Q: What does MACE-MPA-0 (machine-learned potential) give for rhombohedral Pt6Al8Si [R-3]?
A: The Voigt–Reuss–Hill shear modulus is 68.33 GPa, the VRH-averaged elastic modulus E is 179.8 GPa, the elastic modulus C11 is 245.4 GPa, the elastic modulus C12 is 118.7 GPa, the elastic modulus C13 is 121.3 GPa and the elastic modulus C33 is 252.6 GPa.

Q: What does DFT-PBEsol give for a Be atom occupying a Mg lattice site (BeMg) (site 1 of 2) in orthorhombic Mg3Pb5S8 [Amm2] (1 in 6) (remark: doubtful: it relaxed to a cell whose proportions differ from the given one's by over 8%)?
A: The substitutional energy is 1.81 eV.